Within LAK on r²SCAN geometries, an In atom (bonded to 5 O and 1 H; to 6 O without the defect; 2.20 Å from the defect) at an O vacancy holding two H (charge +2; as one H on metal and a hydroxyl; the missing O was bonded to 1 In and 2 Ga; nearest metals Ga at 1.7 Å, In at 2.2 Å, Ga at 2.5 Å, Zn at 3.0 Å and Ga at 3.5 Å) in reduced-density amorphous InGaZnO4 (ρ = 5.53 g cm⁻³) (remark: such values missed their lab check, which had only other elements; a learned potential made the glass) is found to have a quadrupole coupling constant C_Q of ¹¹⁵In of -216 MHz.